Computed values

According to r2SCAN, rhombohedral TiMgGe3O9 (#148) has a formation energy from the elements of -2.3 eV/atom.

At the the study of a defect in DD-RSH-CAM (with r2SCAN's lattice and size correction) level, V_S in tetragonal GaHg2AgS4 (#121) shows a depth of the deepest anion vacancy level from the nearest band edge (DD-RSH-CAM) of 0.46 eV and an EC − ED (DD-RSH-CAM) of 0.46 eV.

At the r2SCAN level, the (100) face of tetragonal Fe4B (#114) shows a work function Φ of 4.4 eV.

According to r2SCAN+rVV10, orthorhombic Sn5In2Ru8Ta3BaCs (#47) has an elongation of the Wulff polyhedron of 1 and a dominant facet family's share of the equilibrium crystal shape (ECS) area of 56 %.